Simulation summary

compound & space group & case & theory & remark & result \\
\hline
tetragonal Ba$_3$Y$_2$O$_6$ & I4/mmm & excess electron self-trapped as a small polaron & r2SCAN meta-GGA & no self-trapped carrier was found & energy gain upon self-trapping 0.00 eV \\
orthorhombic Li$_2$MgBr$_4$ & Cmmm & hole self-trapping & r2SCAN meta-GGA & - & energy gain upon self-trapping 0.73 eV; level energy relative to the VBM (E − E$_{VBM}$) 2.17 eV; energy cost of the lattice distortion 1.44 eV \\
tetragonal SrTiN$_2$ & P4/nmm & hole self-trapping & r2SCAN meta-GGA & no self-trapped carrier was found & energy gain upon self-trapping 0.00 eV \\
BaTi2F10 & C2/c & self-trapped hole & r2SCAN meta-GGA & - & energy gain upon self-trapping 1.91 eV; level energy relative to the VBM (E − E$_{VBM}$) 4.35 eV; energy cost of the lattice distortion 2.44 eV \\
monoclinic BaCuSi$_2$P$_3$ & P2$_1$/m & excess electron self-trapped as a small polaron & r2SCAN meta-GGA & no self-trapped carrier was found & energy gain upon self-trapping 0.00 eV \\
tetragonal AgZn$_2$InTe$_4$ & I$\bar{4}$2m & hole self-trapping & r²SCAN+rVV10 & no self-trapped carrier was found & energy gain upon self-trapping 0.00 eV \\
BaAgSF & P4/nmm & self-trapped electron & r2SCAN meta-GGA & no self-trapped carrier was found & energy gain upon self-trapping 0.00 eV \\
MgZn3O4 & Pmn21 & self-trapped hole & r2SCAN meta-GGA & no self-trapped carrier was found & energy gain upon self-trapping 0.00 eV \\